Calculated properties

According to DFT-r2SCAN, cubic ZrMnRh2 [Fm-3m] (without spin polarization) has a heat of formation of 0.04 eV atom⁻¹.

At the DFT-r2SCAN level, LiAuS2 [C2/m] shows a heat of formation of -0.60 eV atom⁻¹.

At the DFT-r2SCAN level, orthorhombic RbCd4Tl [Cmcm] shows a heat of formation of -0.08 eV atom⁻¹.

According to r2SCAN+U, tetragonal Y2Cr2O7 [I41/a] has a heat of formation of -2.95 eV atom⁻¹.